Simulation summary

| compound | system | functional | remark | result |
|---|---|---|---|---|
| alpha-cristobalite SiO2 (101) surface carrying 4.9 × 10¹⁴ single silanols/cm² | band of the O-H stretch of OH bonded to Si (one mode per cell) at the reacting site before the step O-Hf(C5H5)(OH)2* + H2O → O-Hf(OH)3* + CpH (earlier: HfCp(NMe2)3 binds at O-H and loses NMe2 as HNMe2, then H2O replaces the grafted group's NMe2 with OH, releasing HNMe2 (twice)), 1.6 nm² cell | PBEsol | such values missed their lab check in r2SCAN+rVV10 | harmonic wavenumber 3619 cm⁻¹ |
| β-Si3N4(0001) with 6.0 NH2 and 6.0 NH per nm² | band of the bend of CH bonded to two C and Ru (mixed with the C-C stretch of CH bonded to two C and Ru; the highest in wavenumber of 4 such; one mode per cell) at the reacting site after the step N-H* + Ru(EtCp)(dmpd) → N-Ru(EtCp)* + Hdmpd (dmpd = 2,4-dimethylpentadienyl), 1.5 nm² cell | rev-vdW-DF2 | such values missed their lab check in r2SCAN+rVV10; the product may have lower forms | harmonic wavenumber 1378 cm⁻¹ |
| OH-terminated amorphous InGaZnO4 (6.9 OH nm⁻²) | band of the O-H stretch of OH bonded to Ga and In (one mode per cell) at the reacting site before the step O-HfCl3* + H2O → O-HfCl2(OH)* + HCl (earlier: HfCl4 binds at O-H and loses Cl as HCl), 1.2 nm² cell | r²SCAN+rVV10 | such values missed their lab check in r2SCAN+rVV10; one small patch, and a learned potential made the glass; other bonds also changed, which the equation doesn't show | harmonic wavenumber 3763 cm⁻¹; Morse-estimated fundamental ν_01 3578 cm⁻¹; harmonic vibrational frequency upon H-to-D isotopic substitution 2740 cm⁻¹ |
| GaN(10-10), with one NH2 on each top Ga and one H on each top N | band of the wag of NH2 bonded to Ga (mixed with the Ga-N stretch of NH2 bonded to Ga; the lower in wavenumber of 2 such; one mode per cell) at the reacting site after the step N-H* + HfCl4 → N-HfCl3* + HCl, 1.0 nm² cell | r²SCAN+rVV10 | the product may have lower forms; less sure, as it couples to atoms that were held | harmonic wavenumber 572 cm⁻¹; harmonic vibrational frequency upon H-to-D isotopic substitution 438 cm⁻¹ |